We ran PBEsol on HSE06 geometries on the niobium-fluorine pair (Nb_Hf–F_O) in monoclinic HfO2 (P21/c, No. 14) (charge 0, spin 1, on the O site with 3 Hf at a mean 2.08 Å, about C1 symmetry, nucleus: Nb with 6 O at 2.09 to 2.27 Å and 1 F at 2.22 Å, part of the defect and with the most spin) (remark: transition-metal guests' couplings missed their lab check; much of the isotropic part may be the PAW potential's error; the PAW potential put a test molecule's isotropic part far off; the orbital term is left out, and may be large) and found that its A_iso(⁹³Nb) is -156 MHz.